Computed values

reaction 2 TiI4(g) + SiCl4(g) + 4 H2(g) → TiSi(s) + TiCl4(g) + 8 HI(g); CCSD(T) with measured sublimation enthalpies and rev-vdW-DF2's formation energy of the solid; ΔH_rxn(298 K) 5.13 eV
reaction Ru(EtCp)(dmpd)(g) + 4 H2(g) → Ru(s) + 7 C2H4(g), dmpd: 2,4-dimethylpentadienyl; ωB97M-V with measured sublimation enthalpies (remark: this method missed its lab check); ΔH_rxn(298 K) 2.06 eV
reaction MoO2I2(g) + 2 SiH4(g) → Mo(s) + 2 SiO(g) + 4 H2(g) + 2 I(g); ωB97M-V with measured sublimation enthalpies (remark: this method missed its lab check); ΔH_rxn(298 K) 3.40 eV
reaction TiI4(gas) + 4/3 Si3H8(gas) ⟶ TiSi2(solid) + 2 SiI2(gas) + 16/3 H2(gas); ωB97M(2) with measured sublimation enthalpies and rev-vdW-DF2's formation energy of the solid (remark: the same calculation in ωB97M-V missed its lab check); ΔH_rxn(298 K) 1.95 eV
reaction Rh(acac)(CO)2(g) + 27/2 H2O2(g) → Rh(s) + 7 CO2(g) + 17 H2O(g), acac: acetylacetonate; CCSD(T) with measured sublimation enthalpies; ΔH_rxn(298 K) -45.57 eV
the reaction Ir(EtCp)(chd)(g) + 69/2 O3(g) → Ir(s) + 13 CO2(g) + 69/2 O2(g) + 17/2 H2O(g), chd: 1,3-cyclohexadiene; ωB97M(2) with measured sublimation enthalpies (remark: the same calculation in ωB97M-V missed its lab check); ΔH_rxn(298 K) -138.13 eV
reaction 6 Al(CH3)3(g) + 1/2 [ScBr3]2(g) → Al3Sc(s) + 3 AlBr(g) + 18 CH3(g); ωB97M(2) with measured sublimation enthalpies and rev-vdW-DF2's formation energy of the solid (remark: the same calculation in ωB97M-V missed its lab check); ΔH_rxn(298 K) 36.13 eV
reaction Ni(tmeda)Cl2(g) + 5/2 SiH3N(CH3)2(g) → NiSi2(s) + tmeda(g) + 1/2 SiCl4(g) + 5/2 CH3NCH2(g) + 5 H2(g), tmeda: tetramethylethylenediamine; CCSD(T) with measured sublimation enthalpies and rev-vdW-DF2's formation energy of the solid; ΔH_rxn(298 K) 1.71 eV
the reaction Cu(P(CH3)3)(acac)(g) + 3/2 [Al(N(CH3)2)3]2(g) + 7/2 H2(g) → CuAl2(s) + Al(N(CH3)2)2(acac)(g) + P(CH3)3(g) + 7 HN(CH3)2(g), acac: acetylacetonate; ωB97M-V with measured sublimation enthalpies and rev-vdW-DF2's formation energy of the solid (remark: this method missed its lab check); ΔH_rxn(298 K) 2.78 eV
reaction RuH2(PF3)4(g) + Al(CH3)3(g) → RuAl(s) + 4 PF3(g) + 1/2 C2H6(g) + 2 CH4(g); ωB97M-V with measured sublimation enthalpies and rev-vdW-DF2's formation energy of the solid (remark: this method missed its lab check); ΔH_rxn(298 K) -0.65 eV
reaction NbH3Cp2(g) + 2 Si2H6(g) → NbSi2(s) + 2 cyclo[CH(SiH3)CHCHCHCH](g) + 9/2 H2(g); ωB97M-V with measured sublimation enthalpies and rev-vdW-DF2's formation energy of the solid (remark: this method missed its lab check); ΔH_rxn(298 K) -1.61 eV
reaction WOCl4(g) + 5 SiH2I2(g) → WSi2(s) + 2 SiCl2(g) + SiO(g) + 10 HI(g); ωB97M(2) with measured sublimation enthalpies and rev-vdW-DF2's formation energy of the solid (remark: the same calculation in ωB97M-V missed its lab check); ΔH_rxn(298 K) 7.34 eV
reaction Ru(acac)2(CO)2(g) + SiH3N(CH3)2(g) → RuSi(s) + 4/5 CH2CCCCH2(g) + CH3NCH2(g) + 2 CH3CHO(g) + 4 CO(g) + 17/5 H2(g), acac: acetylacetonate; ωB97M-V with measured sublimation enthalpies and rev-vdW-DF2's formation energy of the solid (remark: this method missed its lab check); ΔH_rxn(298 K) 6.96 eV